Simulation summary

DFT-PBE gives perovskite gadolinium scandate a formation energy of -3.49 eV per atom.

DFT-PBE predicts that substitutional vanadium on the Ti site in TiNb₃Mo₂C₃ in No. 156 (1 out of 4) has a lattice constant a of 3.092 Å, a lattice constant c of 14.50 Å, a mean distance from the doped site to its 3 nearest neighbours of 2.059 Å and a change in volume per atom of -0.540 %.

DFT-PBE gives substitutional O on the F site (OF) in fluorite calcium fluoride (1 out of 16) a net spin moment of the cell of 1 μB and a largest spin moment on one atom of 0.806 μB.

DFT-r2SCAN predicts that N substituting for O in rutile GeO2 in P42/mnm (1 in 16) (remark: doubtful) has a largest spin moment on one atom of 0.626 μB.

DFT-PBEsol gives a neutral W vacancy (VW) in a sheet of tungsten disulfide (36-atom host supercell, W-rich regime) (remark: doubtful: it includes the strain energy of another functional's geometry) a formation energy of 6.91 eV.

DFT-PBE gives the hafnium titanate (100) surface in No. 12 (t_film = 5.0 Å) an electron affinity of 3.57 eV.

DFT-PBE predicts that the MnP-type nickel germanide (010) surface (t_film = 3.5 Å) has a theoretical band gap of 0.00 eV.

DFT-PBEsol predicts that MgHgSeTe in No. 160 has a volume of 30.8 Å³ per atom.